DFT results

Formula; Symmetry; Functional; Result
EuBe₁₃; Fm3̄c; r2SCAN; "interband ε2 (3 eV) 12; interband ε2 (5 eV) 10"
LaCu₃; Pmmn; r2SCAN; "interband ε2 (0.5 eV) 79; interband ε2 (0.75 eV) 69; interband ε2 (1 eV) 49; interband ε2 (1.25 eV) 33; interband ε2 (1.5 eV) 24; interband ε2 (2 eV) 12"
ErGa₂; P6/mmm; r2SCAN; "interband ε2 (3 eV) 14; interband ε2 (5 eV) 9.8"
K₂LiTlSb₂; Ibam; r²SCAN+rVV10; "interband ε2 (0.5 eV) 0.26; interband ε2 (0.75 eV) 0.51; interband ε2 (1 eV) 2.8; interband ε2 (1.25 eV) 9.1; interband ε2 (1.5 eV) 14; interband ε2 (2 eV) 10"
NiAuZn; I4mm; r2SCAN; "interband ε2 (0.5 eV) 71; interband ε2 (0.75 eV) 40; interband ε2 (1 eV) 28; interband ε2 (1.25 eV) 21; interband ε2 (1.5 eV) 15; interband ε2 (2 eV) 12"
Ag₃SnSe₂S₂; C2; r²SCAN+rVV10; "interband ε2 (3 eV) 2.7; interband ε2 (5 eV) 7.3"
PbO₂; Pnma; r2SCAN; "interband ε2 (3 eV) 4.1; interband ε2 (5 eV) 3.0"
V₂WMo; P4/mmm; r2SCAN; "interband ε2 (3 eV) 21; interband ε2 (5 eV) 20"
ZrCoPdIn; F-43m; r2SCAN; "interband ε2 (3 eV) 12; interband ε2 (5 eV) 11"
Sc₆Ru₅Au; Immm; r2SCAN; "interband ε2 (3 eV) 13; interband ε2 (5 eV) 12"
Ba7Ir12B12; R-3m; r2SCAN; "interband ε2 (3 eV) 12; interband ε2 (5 eV) 6.7"
Ca₂YPt₇P₃; I4̄m2; r2SCAN; "interband ε2 (0.5 eV) 25; interband ε2 (0.75 eV) 28; interband ε2 (1 eV) 38; interband ε2 (1.25 eV) 34; interband ε2 (1.5 eV) 34; interband ε2 (2 eV) 20"
Sc₄Co; I4₁/amd; r2SCAN; "interband ε2 (3 eV) 14; interband ε2 (5 eV) 5.2"
Sc2Pt2InGa3; Cm; r2SCAN; "interband ε2 (0.5 eV) 46; interband ε2 (0.75 eV) 30; interband ε2 (1 eV) 22; interband ε2 (1.25 eV) 26; interband ε2 (1.5 eV) 27; interband ε2 (2 eV) 20"
Y₄Cu₂ZnAl; R3̄m; r2SCAN; "interband ε2 (0.5 eV) 55; interband ε2 (0.75 eV) 24; interband ε2 (1 eV) 16; interband ε2 (1.25 eV) 15; interband ε2 (1.5 eV) 16; interband ε2 (2 eV) 14"
Ni2Rh2Zn3; C2/m; r2SCAN; "interband ε2 (0.5 eV) 75; interband ε2 (0.75 eV) 63; interband ε2 (1 eV) 50; interband ε2 (1.25 eV) 36; interband ε2 (1.5 eV) 28; interband ε2 (2 eV) 19"
Sc₂Co₂Si; Immm; r2SCAN; "interband ε2 (0.5 eV) 37; interband ε2 (0.75 eV) 34; interband ε2 (1 eV) 32; interband ε2 (1.25 eV) 26; interband ε2 (1.5 eV) 23; interband ε2 (2 eV) 21"
CaCuF₆; R3̄m; r2SCAN; "interband ε2 (0.5 eV) 13; interband ε2 (0.75 eV) 0.63; interband ε2 (1 eV) 0.14; interband ε2 (1.25 eV) 0.56; interband ε2 (1.5 eV) 1.0; interband ε2 (2 eV) 2.3"
LaSc; P4/mmm; r2SCAN; "interband ε2 (3 eV) 16; interband ε2 (5 eV) 4.1"
SrMgAu₂Ga; I4̄m2; r2SCAN; "interband ε2 (3 eV) 6.7; interband ε2 (5 eV) 4.8"
Zr₂NbGe₂; P4/mbm; r2SCAN; "interband ε2 (3 eV) 15; interband ε2 (5 eV) 11"
ScCu₄Zn₂Al; R3̄m; r2SCAN; "interband ε2 (3 eV) 13; interband ε2 (5 eV) 6.5"
NiRh₅Zn₆; Immm; r2SCAN; "interband ε2 (3 eV) 11; interband ε2 (5 eV) 5.1"
Y2ScMg3; P4/mmm; r2SCAN; "interband ε2 (3 eV) 8.3; interband ε2 (5 eV) 5.7"
CrMn₂ZnN; P4/mmm; r2SCAN; "interband ε2 (3 eV) 12; interband ε2 (5 eV) 8.3"
SrCaAu; I4mm; r2SCAN; "interband ε2 (0.5 eV) 30; interband ε2 (0.75 eV) 17; interband ε2 (1 eV) 15; interband ε2 (1.25 eV) 17; interband ε2 (1.5 eV) 16; interband ε2 (2 eV) 6.7"
Hf₂Ti₃C₄; C2/m; r2SCAN; "interband ε2 (3 eV) 15; interband ε2 (5 eV) 9.7"
La6NiRuIn2; R-3; r2SCAN; "interband ε2 (0.5 eV) 68; interband ε2 (0.75 eV) 48; interband ε2 (1 eV) 32; interband ε2 (1.25 eV) 28; interband ε2 (1.5 eV) 27; interband ε2 (2 eV) 21"
HfCuGa; P6̄m2; r2SCAN; "interband ε2 (3 eV) 11; interband ε2 (5 eV) 13"
HfTi₂NbC₄; P2/m; r2SCAN; "interband ε2 (0.5 eV) 11; interband ε2 (0.75 eV) 7.5; interband ε2 (1 eV) 7.3; interband ε2 (1.25 eV) 7.6; interband ε2 (1.5 eV) 7.9; interband ε2 (2 eV) 13"
Ca4ZnGa2; R-3m; r2SCAN; "interband ε2 (0.5 eV) 58; interband ε2 (0.75 eV) 40; interband ε2 (1 eV) 29; interband ε2 (1.25 eV) 21; interband ε2 (1.5 eV) 19; interband ε2 (2 eV) 10"
Ba₃In₄Sn₂; C2/m; r2SCAN; "interband ε2 (3 eV) 13; interband ε2 (5 eV) 5.8"